Simulation summary

compound, case, theory, remark, "isotropic hyperfine coupling constant A_iso of the 29Si nucleus with the most spin density, charge state +1 [MHz]"
"P on Si's site with added H near the HfO2/SiO2/Si0.75Ge0.25(001) interface, with Si0.75Ge0.25 strained to Si", "2.1 Å beneath interface 1 in Si0.75Ge0.25, upper (001) Si0.75Ge0.25–SiO2 interface", HSE06, one site in one model; its depth differs with its charge; this method missed its lab check, -398.3